Ir2Si/Si(001) Schottky contact, with As segregation
functional: r²SCAN with HSE06 band edges
remark: this method failed its lab check
Schottky barrier to the conduction band: 0.60 eV
Schottky barrier to the valence band: 0.52 eV